{"formula": "ZnMnF4", "sg": "P21/c, no. 14", "xc": "r²SCAN+U", "electron effective mass at 6° from [101] [mₑ]": 0.48, "electron effective mass at 6° from [10−1] [mₑ]": 0.51, "me* along b [mₑ]": 0.52}
{"formula": "Na14Zn2S9", "sg": "P-3, no. 147", "xc": "r²SCAN", "in-plane electron effective mass m*ab [mₑ]": 0.31, "me*[001] [mₑ]": 0.32}